crystal, system, method, remark, result
"freestanding Hf₀.₅Zr₀.₅O₂ membrane with (101) faces and 8 cation layers, derived from the polar oIII polymorph (Pca2_1)", "polar axis c, Hf and Zr in alternate planes, at +3% biaxial strain, with 1 × (OH⁻ added on the positive face and H⁺ added on the negative face) per 39 Å² cell", LDA on r2SCAN+rVV10 geometries, not checked against measurements; sensitive to the arrangement of H, vacuum level at the polarization's positive face minus that at its negative face 1.42 eV
"freestanding HfO₂ membrane with (111) faces and 5 cation layers, derived from the polar oIII polymorph (Pca2_1)", "P along c, adsorption of 2 OH⁻ on the P+ surface and 2 H⁺ on the P− surface per 45 Å²", r2SCAN+rVV10, not checked against measurements; sensitive to the arrangement of H, "vacuum level at the polarization's positive face minus that at its negative face 0.07 eV; change in ionisation energy from the bare film (from the bulk band edge, mean of both faces) -1.81 eV"
"freestanding ZrO₂ membrane with (111) faces and 10 cation layers, derived from the polar oIII polymorph (Pca2_1)", "polar c axis, 46 Å² surface cell with 4 H₂O adsorbed per face and 1 H⁺ moved from the P+ face to the P− face", PBEsol on r2SCAN+rVV10 geometries, not checked against measurements; some molecules are loosely bound and turn easily; sensitive to the arrangement of H, vacuum level at the polarization's positive face minus that at its negative face 0.98 eV